Simulation summary

r²SCAN+rVV10 run on amorphous HfO2 film surface with an areal OH density of 6.7/nm², reaction Si2H6 → SiH3* + SiH3*, simulation cell cross-section 1.19 nm² (remark: one patch of a glass that a learned potential made; other bonds change too) finished: atoms-in-molecules (AIM) charge of the reacting Hf atom at the transition state = 2.66 e, atoms-in-molecules (AIM) charge of the reacting O atom at the transition state = -1.54 e